First-principles data

otherwise bare Si(001)-(2×1), reaction CH3* → CH2* + H* (decomposition of an adsorbed fragment; the group's H moves to a surface Si atom that is two bonds from its site, and its C atom bonds to a surface Si atom that is bonded to its site) at the two atoms of one dimer (Si-CH3 and Si-H), surface cell area 2.36 nm² by r²SCAN+rVV10 (remark: a bare dimer is flat rather than buckled in some state; a state with two lone dangling bonds may have a lower, spin-polarized form) → difference in zero-point energy between products and reactants (products minus reactants) -0.07 eV